[AM05] Al4Ni3Rh (P4/mmm, #123): DOS within ~0.2 eV of EF = 0.513 states/eV per atom
[DFT-LDA] AuCu2Al (P4/mmm): DOS within ~0.2 eV of EF = 0.300 states/eV per atom, ⟨vF⟩ = 10.91 10⁵ m/s
[DFT (PBEsol)] RuSr2S4 (I4/mmm, #139): DOS within ~0.2 eV of EF = 0.668 states/eV per atom
[r2SCAN meta-GGA] ZnFe3Ge2 (P6/mmm, #191): DOS within ~0.2 eV of EF = 0.626 states/eV per atom, electron spin polarization in an energy window around EF = -30.42 %, maximum site-projected spin moment = 2.254 μ_B